Relaxed structures from a DFT study of Cu on Zn's site next to Sn on Zn's site in ZnO (P63mc)

They can include metastable forms and reference structures, such as a clean host or a free molecule. Learned potentials proposed many of the starting structures, and made any amorphous part.

A periodic cell (CuO150SnZn148, charge +1), relaxed in HSEsol:
300
Lattice="16.0773 0 0 -8.0386 13.9233 0 0 0 15.5023" pbc="T T T"
Zn 3.276 1.925 0.044
Zn 12.833 1.872 0.003
Zn -1.622 4.661 0.005
Zn 1.609 4.663 0.006
Zn 4.829 4.651 0.002
Zn -3.206 7.405 0.005
Zn 9.645 7.395 0.003
Zn 8.006 10.104 0.021
Zn -1.59 10.202 0.006
Zn -3.127 13.015 0.044
Zn 0.01 12.997 0.002
Zn 6.322 13.021 0.022
Zn -0.078 1.944 0.056
Zn -4.787 10.101 0.056
O -6.419 13.003 1.719
O -0.009 1.861 1.996
O 3.221 1.856 1.987
O 6.425 1.854 1.959
O 9.639 1.856 1.955
O 12.851 1.863 1.964
O -1.609 4.641 1.967
O 1.606 4.639 1.968
O 4.818 4.635 1.964
O 8.034 4.636 1.955
O 11.25 4.64 1.96
O -3.217 7.426 1.967
O -0.002 7.425 1.962
O 3.214 7.424 1.96
O 6.427 7.416 1.961
O 9.646 7.414 1.964
O -4.824 10.201 1.996
O -1.611 10.212 1.968
O 1.605 10.212 1.96
O 4.821 10.21 1.959
O 8.042 10.185 1.985
O -3.214 13.001 1.987
O -0.009 12.995 1.964
O 3.204 12.998 1.961
O 6.41 13.012 1.986
Zn 8.028 12.062 2.508
Zn 1.605 0.923 2.553
Zn 4.834 0.936 2.613
Zn 8.037 0.929 2.582
Zn 11.243 0.93 2.582
Zn 14.445 0.94 2.604
Zn -0.003 3.731 2.606
Zn 3.212 3.724 2.603
Zn 6.43 3.713 2.582
Zn 9.642 3.711 2.579
Zn 12.855 3.719 2.586
Zn -1.607 6.499 2.588
Zn 1.607 6.502 2.583
Zn 4.818 6.494 2.584
Zn 8.034 6.488 2.581
Zn 11.255 6.49 2.586
Zn -3.202 9.273 2.606
Zn 0.003 9.281 2.583
Zn 3.211 9.281 2.578
Zn 6.415 9.269 2.586
Zn 9.644 9.257 2.604
Zn -4.83 12.068 2.552
Zn -1.6 12.06 2.603
Zn 1.601 12.065 2.584
Zn 4.803 12.061 2.586
O 1.606 0.905 4.514
O 8.034 0.928 4.545
O 11.25 0.929 4.543
O 6.428 3.71 4.545
O 9.643 3.712 4.542
O 12.86 3.715 4.547
O -1.609 6.498 4.549
O 1.606 6.498 4.545
O 4.82 6.494 4.546
O 8.036 6.494 4.543
O 11.254 6.496 4.547
O -0.001 9.282 4.545
O 3.211 9.281 4.54
O 6.425 9.28 4.546
O -4.845 12.078 4.514
O 1.602 12.068 4.546
O 4.818 12.064 4.546
O 8.057 12.079 4.484
O 4.818 0.926 4.569
O 14.467 0.934 4.56
O 0.001 3.713 4.562
O 3.21 3.707 4.561
O -3.216 9.285 4.562
O 9.65 9.278 4.56
O -1.616 12.067 4.561
Zn 8.034 10.218 5.131
Zn 6.434 12.989 5.131
Zn 0.005 1.853 5.159
Zn 3.203 1.851 5.166
Zn 6.433 1.859 5.172
Zn 9.643 1.857 5.165
Zn 12.851 1.86 5.167
Zn -1.614 4.642 5.17
Zn 1.607 4.649 5.174
Zn 4.824 4.64 5.168
Zn 8.037 4.639 5.165
Zn 11.249 4.639 5.165
Zn -3.218 7.421 5.17
Zn 0 7.427 5.165
Zn 3.215 7.427 5.163
Zn 6.43 7.422 5.163
Zn 9.643 7.416 5.167
Zn -4.824 10.218 5.159
Zn -1.602 10.207 5.174
Zn 1.607 10.211 5.163
Zn 4.816 10.207 5.162
Zn -6.439 12.991 5.188
Zn -3.227 12.988 5.166
Zn -0.001 12.998 5.168
Zn 3.21 12.997 5.163
O 0.007 1.855 7.129
O 3.205 1.852 7.137
O 6.429 1.856 7.135
O 9.644 1.857 7.128
O 12.856 1.859 7.128
O -1.611 4.641 7.132
O 1.607 4.643 7.136
O 4.823 4.639 7.131
O 8.037 4.64 7.128
O 11.251 4.64 7.128
O -3.218 7.424 7.132
O 0 7.427 7.128
O 3.216 7.427 7.126
O 6.431 7.421 7.125
O 9.645 7.421 7.128
O -4.822 10.218 7.129
O -1.607 10.21 7.135
O 1.608 10.212 7.126
O 4.822 10.211 7.123
O 8.036 10.207 7.1
O -3.225 12.99 7.137
O -0.003 12.998 7.131
O 3.211 12.999 7.125
O 6.426 12.996 7.1
O -6.433 12.995 7.166
Zn 4.825 0.93 7.741
Zn 8.04 0.93 7.749
Zn 11.25 0.929 7.749
Zn 14.462 0.928 7.726
Zn -0.004 3.719 7.742
Zn 3.216 3.719 7.743
Zn 6.433 3.715 7.749
Zn 9.644 3.713 7.747
Zn 12.857 3.714 7.748
Zn -1.607 6.499 7.745
Zn 1.609 6.504 7.747
Zn 4.822 6.499 7.743
Zn 8.037 6.495 7.749
Zn 11.252 6.494 7.748
Zn -3.213 9.277 7.742
Zn 0.005 9.282 7.747
Zn 3.215 9.283 7.744
Zn 6.427 9.277 7.733
Zn 9.642 9.277 7.726
Zn 8.005 12.048 7.712
Zn -1.603 12.066 7.743
Zn 1.608 12.067 7.743
Zn 4.816 12.068 7.733
Zn 1.602 0.946 7.757
Zn -4.811 12.055 7.757
O 4.821 0.928 9.711
O 8.037 0.929 9.714
O 11.255 0.929 9.713
O 14.469 0.938 9.691
O 0.002 3.72 9.709
O 3.213 3.714 9.71
O 6.43 3.712 9.714
O 9.644 3.713 9.711
O 12.862 3.715 9.711
O -1.603 6.501 9.709
O 1.61 6.502 9.71
O 4.821 6.498 9.707
O 8.039 6.499 9.713
O 11.256 6.498 9.711
O -3.209 9.282 9.709
O 0.004 9.284 9.71
O 3.217 9.284 9.707
O 6.428 9.279 9.696
O 9.653 9.278 9.691
O -1.609 12.066 9.71
O 1.607 12.067 9.707
O 4.818 12.067 9.696
O 8.012 12.053 9.693
O 1.601 0.919 9.767
O -4.835 12.067 9.767
Zn -6.471 12.973 10.115
Zn -0.033 1.878 10.328
Zn 3.235 1.873 10.329
Zn 6.436 1.861 10.33
Zn 9.647 1.857 10.33
Zn 12.858 1.86 10.332
Zn -1.613 4.648 10.324
Zn 4.826 4.648 10.324
Zn 8.039 4.643 10.33
Zn 11.251 4.64 10.327
Zn 1.608 4.651 10.325
Zn -3.213 7.42 10.324
Zn 0.004 7.429 10.327
Zn 3.218 7.431 10.326
Zn 6.428 7.426 10.327
Zn 9.647 7.422 10.332
Zn -4.821 10.172 10.328
Zn -1.599 10.207 10.325
Zn 1.613 10.212 10.326
Zn 4.826 10.213 10.323
Zn 8.038 10.177 10.331
Zn -3.192 13.005 10.329
Zn 0.006 12.995 10.324
Zn 3.214 12.994 10.327
Zn 6.401 13.013 10.331
O -0.004 1.898 12.297
O 3.228 1.874 12.297
O 6.427 1.855 12.298
O 9.644 1.857 12.295
O 12.85 1.886 12.296
O 4.827 4.641 12.289
O 8.037 4.64 12.295
O 11.249 4.639 12.291
O -1.612 4.652 12.29
O 1.613 4.651 12.292
O -3.209 7.418 12.29
O 0.003 7.429 12.292
O 3.216 7.427 12.291
O 6.424 7.41 12.29
O 9.665 7.402 12.296
O 8.094 10.048 12.279
O -4.79 10.188 12.297
O -1.597 10.211 12.292
O 1.608 10.212 12.291
O 4.815 10.207 12.288
O -3.195 12.999 12.297
O 0.001 13 12.289
O 3.198 12.998 12.291
O 6.317 13.126 12.279
Cu 7.599 11.814 12.609
Zn 4.829 0.933 12.918
Zn 8.042 0.93 12.909
Zn 11.256 0.929 12.904
Zn 1.601 1.023 12.861
Zn 14.462 0.991 12.943
Zn 3.222 3.741 12.911
Zn 6.433 3.716 12.909
Zn 9.644 3.713 12.909
Zn 12.856 3.731 12.914
Zn -0.003 3.759 12.915
Zn -1.6 6.503 12.911
Zn 1.611 6.509 12.912
Zn 4.82 6.497 12.908
Zn 8.04 6.5 12.904
Zn 11.266 6.485 12.914
Zn 9.696 9.246 12.943
Zn -3.178 9.258 12.915
Zn 0.011 9.281 12.912
Zn 3.212 9.281 12.909
Zn 6.419 9.269 12.912
Zn -4.746 12.015 12.861
Zn -1.581 12.06 12.911
Zn 1.605 12.065 12.908
Zn 4.805 12.065 12.912
O -6.391 13.019 13.019
O 4.806 0.919 14.888
O 8.03 0.924 14.877
O 11.247 0.93 14.875
O 14.468 0.946 14.908
O -0.004 3.746 14.881
O 3.212 3.731 14.878
O 6.422 3.708 14.877
O 9.643 3.712 14.876
O 12.862 3.721 14.882
O -1.601 6.503 14.876
O 1.607 6.504 14.877
O 4.812 6.491 14.874
O 8.036 6.493 14.875
O 11.261 6.495 14.882
O -3.19 9.264 14.88
O 0.004 9.28 14.877
O 3.208 9.279 14.874
O 6.402 9.25 14.881
O 9.66 9.274 14.908
O -1.595 12.057 14.878
O 1.595 12.062 14.874
O 4.78 12.059 14.881
O 1.591 1.03 14.956
O -4.744 12.003 14.956
O 7.93 12.005 15.071
Sn -6.47 12.973 15.124
Zn 6.437 1.861 15.499
Zn 9.639 1.858 15.493
Zn 8.035 4.636 15.493
Zn 11.246 4.638 15.499
Zn 0.004 7.429 15.5
Zn 3.214 7.429 15.498
Zn 6.419 7.398 15.5
Zn 1.609 10.209 15.497
Zn 4.81 10.204 15.497
Zn 3.184 13.001 15.5
